Computed values

Crystal & Symmetry & System & Theory & Theoretical energy band gap [eV] & experiment \\
\hline
MgCuZn$_2$Se$_4$ & I$\bar{4}$2m & - & LDA & 0.00 & - \\
Ag2HgSnS2Se2 & P1 & - & GAM & 0.00 & - \\
(1 0 0)-oriented Nb$_5$Bi surface & Cmmm & 4.6 Å thin film & PBEsol & 0.00 & - \\
LaAl$_2$Sn$_2$ & Fmmm & - & HSE12s+SOC & 0.00 & - \\
Tl$_2$CuCl$_2$Br$_2$ & I4/mmm & - & OFR2 & 0.00 & - \\
(0 1 0)-oriented VMo$_2$ surface & P2$_1$/m & 10.9 Å thin film & PBEsol & 0.00 & - \\
(0 1 0)-oriented AISe surface & Pna2$_1$ & 17.1 Å thin film & HSE06 & 1.54 & bulk AgInSe2 (chalcopyrite, I-42d): band gap = 1.24 eV (direct) \\
GaAlN$_2$ & - & (010)-oriented film, thickness ≈ 8 Å, In substituted for the outermost Ga & LDA & 1.47 & - \\
MgCd$_3$S$_3$Se & P3m1 & - & LDA & 0.76 & - \\
(0 1 0)-oriented Ga$_3$N$_2$P surface & Cmc2$_1$ & 8.8 Å thin film & PBEsol+D3 & 1.60 & - \\
ZrTi3Mo4Ge4 & Pm & - & LDA & 0.00 & - \\
(1 1 0)-oriented Cd$_3$HgSe$_4$ surface & Pmn2$_1$ & 11.3 Å thin film & HSE06 & 1.87 & - \\